ZrTa2NbN4 (P4mm), (110) surface, 11.0 Å film
functional: r2SCAN+D3(BJ)-ATM+SOC
work function: 2.62 eV

FeNiSe4 (P21/c), (001) surface, 11.5 Å film
functional: DFT-r2SCAN
remark: doubtful
work function: 4.80 eV

ZrTiNb2N4 (P3m1), (11-20) surface, 6.0 Å film
functional: DFT-r2SCAN
work function: 3.73 eV

Ag2PdCoF6 (P-1), (110) slab, 12.8 Å slab
functional: DFT-r2SCAN
work function: 6.31 eV

CaRhSi (P4/nmm), (101) slab, 14.0 Å slab
functional: DFT-PBEsol
work function: 4.22 eV

WGe2 (I4/mmm), (101) slab, 9.2 Å slab
functional: DFT-r2SCAN
work function: 4.88 eV

FeSi2, (110)-cut slab, ~8 Å thick
functional: DFT-PBEsol
work function: 4.85 eV

CoPt2Cu (R3m), (11-20) slab, 8.0 Å slab
functional: AM05
work function: 4.59 eV

Ta5Mo4Ni (P4/mmm), (101) slab, 9.4 Å slab
functional: vdW-DF-cx
work function: 3.76 eV

Hf5MnFe4 (P4/mmm), (110) slab, 4.4 Å slab
functional: DFT-HSE06
work function: 4.02 eV

ZrNbSe4, Sb substituting for Zr in a sheet, 1 out of 6
functional: DFT-HSE06
work function: 5.29 eV

YPd2Zn4 (P4_2/mnm), (100) slab, 3.7 Å slab
functional: HISS
work function: 3.76 eV

Ti3InS6 (R-3), (11-20) slab, 8.7 Å slab
functional: DFT-PBEsol
work function: 5.16 eV

ScCoPdAl (F-43m), (110) slab, 6.5 Å slab
functional: mBEEF
remark: doubtful
work function: 4.08 eV

RuB (I4_1md), (110) slab, 9.0 Å slab
functional: rMS-RPBEl
work function: 4.03 eV

La3RhAl3Sn2 (P-62m), (10-10) slab, 6.4 Å slab
functional: optPBE-vdW
work function: 3.52 eV

MoPd2 (R-3m), (0001) slab, 6.7 Å slab
functional: BLYP
work function: 3.89 eV

La5As4Bi (I4/mmm), (110) surface, 12.4 Å film
functional: DFT-HSE06
work function: 3.85 eV

HfPt2S3Se3, N substituting for S (site 2 of 3) in a sheet, 1 in 9
functional: DFT-PBEsol
remark: doubtful
work function: 5.49 eV

MgY2S3 (I4/mmm), (110) slab, 10.7 Å slab
functional: HSE03
work function: 2.27 eV

YRuSi (P4/nmm), (100) slab, 10.4 Å slab
functional: HISS
work function: 3.68 eV

IrPt8 (I4/mmm), (110) slab, 17.6 Å slab
functional: DFT-r2SCAN
work function: 5.68 eV

TaNi7As2 (I4/mmm), (100) slab, 3.7 Å slab
functional: DFT-r2SCAN
work function: 4.60 eV

BaPdGe2 (R-3m), (11-20) slab, 8.6 Å slab
functional: r2SCAN+SOC
work function: 3.21 eV

Nb5Cr4Fe (P4/mmm), (110) slab, 8.6 Å slab
functional: r2SCAN+rVV10
work function: 4.54 eV

RbMo3Se3 (P63/m), (0001) surface, 6.7 Å film
functional: DFT (LDA)
work function: 4.40 eV

SiP, neutral P monovacancy in a sheet, cell size N_atoms = 64
functional: DFT (LDA)
work function: 5.47 eV

U2Ni2In (P4/mbm), (100) slab, 11.2 Å slab
functional: PBEsol+SOC
remark: doubtful
work function: 3.39 eV

TaNbCo2 (P21/m), (010) surface, 3.9 Å film
functional: DFT (LDA)
work function: 4.75 eV

HfCuGe2 (P4/nmm), (101) slab, 6.9 Å slab
functional: rev-vdW-DF2
work function: 4.97 eV

RuCo4Si5 (P4/mmm), (101) surface, 11.1 Å film
functional: DFT-r2SCAN
remark: doubtful
work function: 4.75 eV

HfNb2Sn (P21/m), (010) surface, 3.6 Å film
functional: DFT-HSE06
work function: 3.53 eV